Computed values

* Al2CaLa2 (space group Cmmm): PBEsol density of states within about 0.2 eV of the Fermi level 1.344 states/eV per atom, shear modulus (Hill average) 16.96 GPa, Young's modulus (Hill average) 42.97 GPa, Drude plasma energy (mean over directions) 2.702 eV, resistivity times mean free path, ρλ (mean over directions) 18.87 10⁻¹⁶ Ω m², Poisson's ratio (Hill average) 0.267
* Ag2Ti (space group Cmcm): HSE06 (remark: not the ground state) density of states within about 0.2 eV of the Fermi level 0.352 states/eV per atom, spin polarisation near the Fermi level 15.41 %, largest spin moment on one atom 0.740 μB
* MgCd4O5 (space group I4/m), -2% biaxial strain in the (100) plane: PBEsol density of states within about 0.2 eV of the Fermi level 0.090 states/eV per atom, mean in-plane stress, positive in tension -4.636 GPa
* Nb4Ta3Zr (space group P4/mmm): PBEsol density of states within about 0.2 eV of the Fermi level 1.582 states/eV per atom, shear modulus (Hill average) 39.78 GPa, Young's modulus (Hill average) 110.9 GPa, elastic constant C11 223.6 GPa, elastic constant C12 157.7 GPa, elastic constant C13 142.1 GPa
* AuMoZr2 (space group P4/mmm), +2.25% [100]/[001] shear strain: HSE06 density of states within about 0.2 eV of the Fermi level 0.603 states/eV per atom, mean Fermi velocity 4.694 10⁵ m/s, energy relative to the unstrained cell 0.535 meV/atom, shear stress 0.528 GPa
* Nb2Ta3 (space group C2/m): HSE06 density of states within about 0.2 eV of the Fermi level 1.100 states/eV per atom
* SrCuSn2Si (space group I4mm), on the lattice of SrPtSn2Si: r²SCAN density of states within about 0.2 eV of the Fermi level 0.198 states/eV per atom
* LaPtAs (space group P-6m2): PBEsol density of states within about 0.2 eV of the Fermi level 0.383 states/eV per atom, mean Fermi velocity 3.543 10⁵ m/s, shear modulus (Hill average) 43.45 GPa, Young's modulus (Hill average) 115.5 GPa, elastic constant C11 207.5 GPa, elastic constant C12 130.8 GPa
* Al3Ir2Mg (space group P4/mmm): SCAN density of states within about 0.2 eV of the Fermi level 0.276 states/eV per atom
* PdTa (space group P4/nmm), uniaxial [100] strain of +1.6%: PBEsol density of states within about 0.2 eV of the Fermi level 0.561 states/eV per atom, mean Fermi velocity 4.393 10⁵ m/s, energy relative to the unstrained cell 1.453 meV/atom, uniaxial stress, positive in tension 1.619 GPa
* Al4IrPd (space group C2/m): MS0 density of states within about 0.2 eV of the Fermi level 0.226 states/eV per atom
* CoLa2MnSi6 (space group Amm2), (001)-plane biaxial strain: -2.25%, cell clamped out of plane: r2SCAN+SOC density of states within about 0.2 eV of the Fermi level 0.399 states/eV per atom, energy relative to the unstrained cell 14.98 meV/atom, mean in-plane stress, positive in tension -6.533 GPa